Computed values

* Co1 Fe12 Ge3 [Pm3̄m], neutral Ge on the Fe site (Ge_Fe) (site 1 of 3), 32-site supercell, all Δμ = 0 relative to the elemental phases: PET-OMat-S (machine-learned potential) formation energy -0.3 eV
* ordered Cd₀.₄Zn₀.₆S₀.₄Se₀.₆ [Imm2], substitutional Sb on the Zn site (Sb_Zn) (next to 2 S and 2 Se), sublattice concentration 1/9: BLYP (remark: doubtful: the moment doesn't fit the electron count, so bands are partly filled on this k-mesh) calculated widest gap near the Fermi level 1.149 eV, calculated gap between filled and empty levels 0.000 eV
* Mg2 Pt1 Sn1 [P6₃/mmc], (0001) surface plane, 4.2 Å thick film: HSE06 (remark: doubtful) density of states within about 0.2 eV of the Fermi level 0.307 states/eV per atom
* ordered BeHg₀.₅Zn₀.₅TeSe [Cm]: MACE-MPA-0+D3(BJ) (machine-learned potential) highest zone-centre vibration of the computed cell 505.9 cm⁻¹, energy of mixing from Be2HgZnTe4 and Be2HgZnSe4 in the P3m1 structure 26.60 meV/atom
* Cu1 Sc1 Y1 [P4/nmm]: SCAN+rVV10 density of states within about 0.4 eV of the Fermi level 1.090 states/eV per atom
* Co1 Ni4 O8 [C2/m]: r2SCAN lattice constant a 9.738 Å, lattice constant b 5.607 Å, lattice constant c 5.698 Å
* LiLaGe2 [Pnma], (001) surface, 21.5 Å film: r2SCAN surface energy 1.0 J/m²
* Pt2Ni2Cu5Al [C2], (100) surface, 8.4 Å film: HISS work function 4.9 eV
* ZrTiSn [I4/mmm], (100) surface, 7.9 Å film: LDA net magnetic moment 0.3 μB per atom
* Cl4 N1 V1 [P1̄], neutral N self-interstitial (Nᵢ), 36-site supercell, all Δμ = 0 relative to the elemental phases: r2SCAN+D3(BJ) formation energy 0.2 eV
* Y2Pt3AuAl4 [P-4m2], neutral Al vacancy (site 1 of 3), 30-atom cell, from the pure elements: r2SCAN+rVV10 formation energy 2.6 eV
* Ge6 Ir7 Y4 [Im3̄m]: PBEsol density of states within about 0.4 eV of the Fermi level 0.386 states/eV per atom, shear modulus (Hill average) 106.6 GPa, Young's modulus (Hill average) 265.9 GPa, elastic constant C11 303.4 GPa, elastic constant C12 111.4 GPa, elastic constant C44 114.3 GPa